β-Si3N4(0001) with 6.0 NH2 and 6.0 NH per nm², reaction Si-N-H* + TaCl5 → Si-N-TaCl4* + HCl (next cycle's ligand exchange; following N-H* + SiCl4 → N-SiCl3* + HCl and then N-SiCl3* + NH3 → N-SiCl2(NH2)* + HCl and then N-SiCl2(NH2)* + NH3 → N-SiCl(NH2)2* + HCl and then N-SiCl(NH2)2* + NH3 → N-Si(NH2)3* + HCl; the grafted Si is bonded to one NH of the surface), 1.50 nm² cell
functional: RPBE//r2SCAN+rVV10
remark: r2SCAN+rVV10 missed its lab check on barriers; a higher saddle may lie on the way
activation barrier (from the adsorbed state): 1.23 eV
transition-state energy (relative to the separated reactants): 0.61 eV
reverse barrier (largest rise from a minimum to a saddle): 0.66 eV
overall barrier (largest rise from any state to a later one, desorption included): 1.23 eV

Si(110) with a monolayer of H (one on each outermost Si atom), etch step (*Si)(*SiH)2Si• + CH2F2(g) → (*Si)(*SiH)2SiF + CH2F(g) (the dangling bond taking F from CH2F2), 1.25 nm² cell
functional: RPBE//r2SCAN+rVV10
remark: r2SCAN+rVV10 missed its lab check on barriers; semilocal DFT tends to lower or remove radicals' barriers
activation barrier (from the adsorbed state): 0.93 eV
transition-state energy (relative to the separated reactants): 1.02 eV
reverse barrier (from the adsorbed products): 1.40 eV
overall barrier (largest rise from any state to a later one, desorption included): 1.02 eV

hydroxylated bixbyite In2O3(111) (3.4 bridging OH nm⁻²), reaction O-H* + InMe2(dmp) → O-InMe2* + NMe2Pr (first ligand exchange; dmp = 3-dimethylaminopropyl), 1.78 nm² cell
functional: HSE06-D3(BJ)//r2SCAN+rVV10
remark: r2SCAN+rVV10 missed its lab check on barriers; a higher saddle may lie on the way
activation barrier (from the adsorbed state): 0.93 eV
transition-state energy (relative to the separated reactants): -0.41 eV
reverse barrier (from the adsorbed products): 1.20 eV

amorphous SiO2 with 4.1 F/nm², etch step (*O)SiF3 + H(g) → *O• + SiHF3(g) (H• breaking the last Si-O back bond, from the Si side; once the site has reacted with 2 HF), at a site where one Si atom starts bonded to F at 1.56, F at 1.57, F at 1.57, O at 1.60 Å, 1.45 nm² cell
functional: ωB97M-V//r2SCAN+rVV10
remark: r2SCAN+rVV10 missed its lab check on barriers; one patch of a glass that a learned potential made; one site of one small amorphous model; other bonds change too; semilocal DFT tends to lower or remove radicals' barriers; the surface is metastable, as it has a lower form
activation barrier (from an intermediate): 2.01 eV
transition-state energy (relative to the separated reactants): 2.03 eV
reverse barrier (from an intermediate): 1.66 eV
overall barrier (largest rise from any state to a later one, desorption included): 2.27 eV